According to ωB97M-V//ωB97X-D3(BJ), the gas-phase dissociation FeCpCl(CO)2⁺ → FeCpCl(CO) + CO⁺ (remark: not checked against measurements; a ground state's spin is unsure) has a dissociation energy (T = 0 K) of 7.40 eV.
According to r²SCAN+rVV10, the etch step (*N)2(*NH)SiF + PF5(g) → (*N)2SiF2···*NH(PF4) (PF5 adding across the Si-N back bond (to *NH)) on β-Si3N4(0001) (NH2: 6.0 nm⁻², NH: 6.0 nm⁻²) (1.50 nm² cell) (remark: not checked against measurements; other bonds change too) has a product energy relative to the separated reactants of 3.68 eV.
At the r²SCAN+rVV10 level, a bilayer of MoSSe (S-Mo-Se from the bottom) on WSe2 midway between AbA BaB and AbA CbC stacking (sites lettered from the bottom, anions in capitals, strained to a common lattice) (remark: not checked against measurements) shows an E − E(AbA BaB) of 21.23 meV per unit cell, a vertical separation between the closest atomic planes of neighboring layers of 3.300 angstrom and a ΔV (top vacuum − bottom vacuum) of 623.7 mV.
According to r²SCAN on HSE06 geometries, Cu on Si's site in zinc-blende SiGe in F-43m (an ordered alloy, charge 0, spin 1/2, about Cs symmetry) (remark: not the lowest state that a search found; not HSE06's ground state; probably depends on the cell's size; a mean over unlike nuclei or directions; sensitive to the k-mesh) has a total spin population on the Cu atoms of 0.16 electrons, a total spin population on the Ge atoms of 0.53 electrons and a total spin population on the Si atoms of 0.31 electrons.
According to RPBE//r²SCAN+rVV10, the reaction hexyne → C6H10* (in which its C bonds to the surface's N; hexyne = 3-hexyne) on bare TiN(100) surface (1.16 nm² cell) (remark: not checked against measurements) has an adsorbed-product state energy with respect to the isolated reactants of 0.78 eV.
According to PBEsol, an ordered alloy with As substituting for 1 of 32 Si atoms in Si in #227 (neutral Si31As cell of symmetry I-43m, in shear on (111) along [11-2], other stresses relaxed) has a Cauchy shear stress τ under 1.4% shear deformation of 0.52 GPa, a Cauchy shear stress τ under 3.5% shear deformation of 1.31 GPa, a Cauchy shear stress τ under 7% shear deformation of 2.31 GPa, a Cauchy shear stress τ under 10.5% shear deformation of 3.36 GPa, a Cauchy shear stress τ under 14% shear deformation of 4.49 GPa and a Cauchy shear stress τ under 17.5% shear deformation of 5.38 GPa.
At the rev-vdW-DF2 level, the transition state for diffusion of N into the stepped Mo(321) surface (1.8 N atoms/nm², between its most stable site up to 2.15 Å deep and that 2.15 to 4.3 Å deep) shows a height h of N above the top atoms of the bare surface of -3.95 angstrom, a N–Mo NN distance of 1.94 angstrom and an AIM atomic charge q_N of -1.34 e.
According to r²SCAN+rVV10, the reaction N-H* + MoF6 → N-MoF5* + HF on AlN(0001) with three NH2 and one NH3 per four surface Al atoms (1.00 nm² cell) (remark: this method missed its lab check on barriers; a lower path may exist; a proton moves first, over the path's highest saddle; other bonds change too; the polar slab has an unscreened field) has a transition-state energy (relative to the separated reactants, after a proton's move) of -1.06 eV.
According to rev-vdW-DF2, N2* → 2 N* on Ir(211) (remark: a much lower path may exist) has a transition-state N–N bond length for the bond being broken of 1.75 angstrom, a ν‡ (magnitude of the imaginary frequency, fixed slab) of 465 cm-1, a transition-state net Bader charge of the adsorbate of -1.15 e and a zero-point vibrational energy correction to the forward reaction barrier of -0.06 eV.
At the HSE06 on r²SCAN geometries level, an In atom (bonded to 6 O; 3.51 Å from the defect) at interstitial H (charge -1; as a hydroxyl; nearest metals Ga at 2.5 Å, In at 2.6 Å, In at 2.8 Å, In at 2.9 Å and In at 3.0 Å) in amorphous In-Ga-O with In:Ga = 1:1 (remark: such values missed their lab check, which had only other elements; a learned potential made the glass; metals trap two of the electrons, and in HSE06 such forms are almost never as stable as charge +1; includes a lasting rearrangement of the glass) shows a QCC C_Q for In-115 of 169 MHz.
At the scalar-relativistic CCSD(T) level, a pair of neutral Sr and La atoms in vacuum (lowest electronic state found, classical scattering by the repulsive part of the potential, by centre-of-mass energy) (remark: not checked against measurements; less sure, as one determinant describes the pair poorly) shows a σ_MT(E = 100 eV) of 5.97 Å², a σ_MT(E = 300 eV) of 3.62 Å² and a σ_MT(E = 1000 eV) of 1.91 Å².
According to LAK ΔSCF on r²SCAN geometries, an O atom (neighbours In at 2.01 Å (which has 5 O), Zn at 2.08 Å (4 O), In at 2.12 Å (6 O), In at 2.38 Å (6 O)) in amorphous In-Zn-O with In:Zn = 1:1 (defect-free, quenched sample 2) (remark: not checked against measurements; a learned potential made the glass) has an E_B(O 1s) − ⟨E_B(O 1s, defect-free film)⟩ of -0.13 eV.